Simulation summary

| Formula | Space group | Case | Method | Remark | Result | experiment |
|---|---|---|---|---|---|---|
| AgFeSnSe4 | Imma | - | HSE06 | - | net magnetic moment 0.14 μB/atom | - |
| CoIr3 | Pm-3m | -2.4% biaxial strain in the (001) plane | SCAN+rVV10 | - | calculated band gap 0.00 eV | - |
| MoPtGe | Pnma | - | PBEsol | - | density of states within about 0.4 eV of the Fermi level 0.742 states/eV per atom; shear modulus (Hill average) 76.77 GPa; Young's modulus (Hill average) 207.5 GPa; Poisson's ratio (Hill average) 0.352; longitudinal speed of sound in a polycrystal 4.997 km/s; transverse speed of sound in a polycrystal 2.390 km/s | - |
| FePdCu2 | I-4m2 | ferromagnetic alignment | r²SCAN | - | net magnetic moment 0.93 μB/atom | - |
| Sc2HfZr3Al6 | C2 | Imm2 order with 33% unlike pairs | r²SCAN | - | lattice constant a 9.357 Å; lattice constant b 12.87 Å; lattice constant c 4.289 Å; density 5.092 g/cm³; mean distance to the nearest neighbour 2.971 Å | - |
| Co2TaN3 | C2/m | - | r²SCAN | - | formation energy -0.22 eV/atom | - |
| SbInO3 | Pnma | - | GAM | - | hole mass (harmonic mean over directions) 3.917 m_e | - |
| LaPd2Zn2 | I4/mmm | - | HSE06 | without LO-TO splitting | highest zone-center phonon frequency 172 cm-1 | - |
| CdAl2C | P63/mmc | - | PBEsol | without LO-TO splitting | highest zone-center phonon frequency 597 cm-1 | - |
| NaHg | Pm-3m | P = 4 GPa | LAK | doubtful: it includes the strain energy of another functional's geometry | enthalpy relative to the Pmma structure -22.45 meV/atom | - |
| Ni5PbSi | P4/mmm | - | r²SCAN | - | formation energy -0.11 eV/atom | - |
| Mo3Se2S2Te2 | Cm | - | rVV10 | - | volume 22.0 Å³/atom | - |
| Sr3Ag4Si2 | C2/m | - | r²SCAN | - | formation energy -0.33 eV/atom | - |
| TiZr3Ni4 | Pmmm | - | r²SCAN | - | formation energy -0.33 eV/atom | - |
| C12H16Cl4N2O6Pt | P-1 | P = 2 GPa | HSE06+D3(BJ) | - | calculated smallest direct gap 2.720 eV | - |
| ScZnAlSn | Pmmm | - | HSE06 | - | density of states within about 0.2 eV of the Fermi level 0.384 states/eV per atom; mean Fermi velocity 6.204 10⁵ m/s; shear modulus (Hill average) 41.98 GPa; Young's modulus (Hill average) 106.4 GPa; Poisson's ratio (Hill average) 0.267; longitudinal speed of sound in a polycrystal 4.842 km/s | - |
| BaSnSb2O8 | C2/m | - | rSCAN | - | calculated smallest direct gap 2.561 eV | - |
| MgHgZn2TeSe3 | Cm | (001) in-plane biaxial strain of +3% | r²SCAN | - | volume 27.2 Å³/atom | - |
| HfWTi2Si4 | Pmm2 | at 3 GPa | HSE06 | - | volume 15.1 Å³/atom | - |
| Pu2Pt2Ga | P4/mbm | - | PET-OMat-S (machine-learned potential) | not the ground state; without LO-TO splitting | highest zone-center phonon frequency 137 cm-1 | - |
| PbSiGe6 | I-4 | -0.75% biaxial strain in the (110) plane | r²SCAN | - | calculated band gap 0.00 eV | - |
| pyrochlore Y2Ru2O7 | - | - | PBEsol | doubtful | volume 11.6 Å³/atom | - |
| LaFeSi | P4/nmm | - | r²SCAN | - | lattice constant a 4.081 Å; lattice constant c 7.237 Å; density 6.140 g/cm³; mean distance to the nearest neighbour 2.542 Å; shortest distance from Si to its first shell of neighbours 2.311 Å; longest distance from Si to its first shell of neighbours 2.311 Å | a = 4.052, c = 7.179 Å (Cu2Sb type) |
| MgAlInSiO6 | R3 | - | PBEsol | - | hole mass (harmonic mean over directions) 2.035 m_e | - |